Calculated properties

According to HSE06-D3(BJ)//r²SCAN+rVV10 with a CCSD(T) cluster correction, the etch step (*Si)2(*SiBr)SiBr + HF(g) → (*Si)2(*SiBr)SiF + HBr(g) (HF replacing Br) on Si(100)-(2×1), with one Br on each dimer atom (1.18 nm² cell) (remark: r2SCAN+rVV10 missed its lab check on barriers) has an activation energy from the adsorbed state of 1.39 eV, a saddle-point energy relative to the separated-reactant asymptote of 1.30 eV, an E_a,rev (from adsorbed products) of 1.57 eV and an effective barrier (largest energy rise from an earlier to a later state along the pathway, including desorption) of 1.39 eV.

At the HSE06-D3(BJ)//r²SCAN+rVV10 level, the reaction O-H* + Ru(PhEt)(Et-chd) → O-Ru(Et-chd)(PhEt·H)* (Ru(PhEt)(Et-chd) = (1-ethyl-1,4-cyclohexadiene)(ethylbenzene)ruthenium) on methylated a-SiO2 representing SiOCH, with surface densities of 2.8 nm⁻² for Si-CH3 and 1.4 nm⁻² for OH (1.45 nm² supercell) (remark: r2SCAN+rVV10 missed its lab check on barriers; a lower path may exist; one patch of a glass that a learned potential made; the slab may have a lower form) shows an activation barrier from the adsorbed state of 1.57 eV and a ΔE‡ relative to the separated reactants of 0.56 eV.

According to RPBE//r²SCAN+rVV10, the reaction SiH3Cl(g) → SiH3* + Cl* (dissociative adsorption; SiH3 goes to the Ge atom and Cl to the Si atom) at the two atoms of one dimer (bare Si and bare Ge) on otherwise H-covered Si(001)-2×1 (2.36 nm² cell) (remark: r2SCAN+rVV10 missed its lab check on barriers) has an activation energy from the adsorbed state of 0.27 eV, a ΔE_TS with reactants at infinite separation as reference of 0.34 eV, a reverse barrier of 1.79 eV and an overall activation energy, largest rise from any state to a later one of 0.34 eV.

According to optB88-vdW//r²SCAN+rVV10, the reaction [C5H7O2]* + Hf(OiPr)4 → OiPr* + [C5H7O2]Hf(OiPr)3 (Hf(OiPr)4 = tetraisopropoxohafnium) at a full inhibitor layer of acetylacetone (enol) (bound by Hacac + NH2* → C5H7O2* + NH3; 3.4 per nm²) on amorphous Si3N4 with surface densities of 4.3 NH2 and 4.3 NH per nm² (1.16 nm² supercell) (remark: not checked against measurements; crowded by its periodic images; from a constrained structure, not a true saddle; its edge-sharing tetrahedra may be unusually reactive; one patch of a glass that a learned potential made; the slab has a lower form) has an activation barrier from the adsorbed state of 5.68 eV.

At the HSE06-D3(BJ)//r²SCAN+rVV10 level, the reaction GaMe3 → GaMe2* + Me* (GaMe3 = trimethylgallium) on amorphous Al2O3 surface bearing 7.2 OH groups per nm² (1.11 nm² supercell) (remark: r2SCAN+rVV10 missed its lab check on barriers; includes a surface proton's move; one patch of a glass that a learned potential made; other bonds change too; the slab has a lower form) shows an activation barrier from the adsorbed state of 1.70 eV.